Computed values

OH/H-terminated AlN(10-10) (one OH on each surface Al, one H on each surface N), band of the antisymmetric Si-C stretch of CH3 bonded to Si (mixed with the rock of CH3 bonded to Si; 2 modes per cell) at the reacting site after the step O-H* + SiMe3(NMe2) → O-SiMe3* + HNMe2, 0.9 nm² cell by r2SCAN+rVV10 (remark: the product may have lower forms) → mean bond distance of the stretching bonds 1.869 Å, Cartesian spring constant between the bonded atoms along the internuclear axis 14.6 eV/Å², band composition (share of the assigned motion) 53 %
alpha-Al<sub>2</sub>O<sub>3</sub> (R-3c), Cl substituting for O paired with Ca substituting for Al (ClO–CaAl), charge 0, atom: Ca with 6 O at 2.02 to 2.85 Å and 1 Cl at 2.49 Å, part of the defect by PBEsol ΔSCF on r2SCAN geometries (remark: such values missed their lab check, which had only other elements) → ΔE<sub>B</sub>(Ca 2p) relative to Ca_Al (q = -1) 0.68 eV
Ru(0001), with a full layer of H in fcc hollows, C atom (in C12H31MoN4, which has no bond to the surface; bonded to 3 H and N; C-N 1.48 Å; one of 3 alike) of reacted Mo(NtBu)2(NMe2)2 (turned into C12H31MoN4 (with H from the slab, with no bond to the surface)), coverage 0.63 per nm² by r2SCAN on r2SCAN+rVV10 geometries (remark: other products may be lower; a charge-transfer final state, so the main line may lie higher) → Bader charge on C in the core-hole state, including the charge of the hole -0.82 e, increase in the adsorbate's Bader electron population with the core hole (an overestimate of the charge transfer) 0.45
HCOOH on Rh(211) with 2.8 preadsorbed CH<sub>2</sub>CHCH<sub>2</sub> per nm², 1.07 nm² cell by optB88-vdW//rev-vdW-DF2 (remark: the same calculation in rev-vdW-DF2 missed its lab check on clean surfaces) → E<sub>ad</sub> (negative = bound) -0.66 eV, ΔE<sub>ads</sub> relative to the clean surface (positive = weaker adsorption) 0.37 eV